Q: What does ωB97X-D3(BJ) give for gaseous SbOBr2⁻ (singlet, anion of: dibromooxoantimony)?
A: The zero-point energy is 0.105 eV.

Q: What does r2SCAN + a Boltzmann size-effect model give for CrB-type nickel monoboride (monocrystalline with (010) top facet, current flow in the plane of that facet and normal to [100], zero surface specularity) (remark: not checked against measurements; its bulk resistivity comes from a calculation that missed its lab check)?
A: The thin-film resistivity at 295 K (5 nm thick) is 17.5 μΩ cm, the thin-film resistivity at 295 K (10 nm thick) is 12.9 μΩ cm and the thin-film resistivity at 295 K (20 nm thick) is 10.4 μΩ cm.